Simulation summary

## reaction MoO(acac)2(OH)* → MoO2(acac)2* + H* on Mo(111), acac: acetylacetonate
harmonic transition-state theory on rev-vdW-DF2 results
remark: this method missed its lab check on barriers; close to its periodic image, so may depend on the cell's size; the barrier may be far too high, as the path may not begin at the reactant's lowest pose
log10(k<sub>1</sub>/s⁻¹), forward step, T = 200 °C: -3.7
log10(k<sub>1</sub>/s⁻¹), forward step, T = 300 °C: -0.7
log10(k<sub>1</sub>/s⁻¹), forward step, T = 400 °C: 1.4